Computed values

At the DFT-r2SCAN level, an ordered alloy with Ti substituting for 1 of 16 W atoms in W in Im3̄m, no. 229 (W₁₅Ti (Pm-3m), neutral cell) (remark: good to about 1 Å³) shows a misfit volume per Ti solute atom with respect to the pure host of -0.7 Å^3.

According to rev-vdW-DF2, the band of the antisymmetric deformation of CH3 bonded to Si (2 modes per cell) at the reacting site after the step SiH3CH3(g) → SiH2CH3* + H* (at neighbouring atoms of two dimers in one row (bare Si and bare Ge)) on clean 2×1-reconstructed Si(001) surface (2.4 nm² per periodic cell) (remark: not checked against measurements; the product may have lower forms) has an infrared intensity I⊥ (per cell, field perpendicular to the surface plane) of 0.1 km/mol.